DFT results

| Crystal | Space group | Case | Functional | Computed energy gap [eV] |
|---|---|---|---|---|
| monoclinic Ag2ZnSnSTe3 | Cm | +1% biaxial strain in the (001) plane | hybrid DFT (HSE06) | 0.45 |